Formula, Symmetry, Functional, Computed VBM–CBM gap [eV]
TeOSe, P2₁/m, r²SCAN+D3(BJ), 1.5